Simulation summary

cassiterite (SnO$_2$), Zr-on-Sn substitution ($\mathrm{Zr_{Sn}}$), neutral charge state | HSE06 | distance from Zr to O (the 2 nearest O): 2.09 Å | stretching force constant between Zr and O (the 2 nearest O): 5.4 eV/Å² | distance from Zr to O (the 3rd to 6th nearest O): 2.09 Å | stretching force constant between Zr and O (the 3rd to 6th nearest O): 6.0 eV/Å²
bixbyite In2O3 [Ia-3], Zr on In's site, C2-symmetric In site, charge +1 | r2SCAN | distance from Zr to O (the 2 nearest O): 2.07 Å | stretching force constant between Zr and O (the 2 nearest O): 7.1 eV/Å² | distance from Zr to O (the 3rd to 4th nearest O): 2.10 Å | stretching force constant between Zr and O (the 3rd to 4th nearest O): 6.3 eV/Å² | distance from Zr to O (the 5th to 6th nearest O): 2.20 Å | stretching force constant between Zr and O (the 5th to 6th nearest O): 3.3 eV/Å²
baddeleyite-type HfO$_2$, Zr-on-Hf substitution ($\mathrm{Zr_{Hf}}$), neutral charge state | r2SCAN | distance from Zr to O (the 7th nearest O): 2.25 Å | stretching force constant between Zr and O (the 7th nearest O): 0.4 eV/Å²